Calculated properties

DFT-r2SCAN run on SiC (space group F-43m), N on Si's site at the perfect screw dislocation, Burgers vector 1/2⟨110⟩, line along ⟨110⟩, core structure: glide set, reconstructed with a double period, one defect per 12.3 Å of line finished: shortest interatomic distance to N at the core in charge state +1 = 1.33 angstrom, q_Löwdin(N) at the dislocation core, defect charge q = +1 = -0.22 e, lowest-energy site to core center distance (q = +1) = 0.9 angstrom, excess Voronoi cell volume in the defect-free core at its preferred segregation site (charge state +1) = 17.9 %
DFT-PBEsol run on Ta (space group No. 229), N on an interstitial site at the 90° (edge) 1/2⟨111⟩ dislocation, Burgers vector 1/2⟨111⟩, line along ⟨112⟩, glide plane (110), one defect per 8.0 Å of line finished: shortest interatomic distance to N at the core = 2.09 angstrom, Löwdin atomic charge of N at the dislocation core = -0.59 e, core-centre distance of the minimum-energy site = 3.1 angstrom, excess Voronoi volume of its most stable site in the clean dislocation core = 2.5 %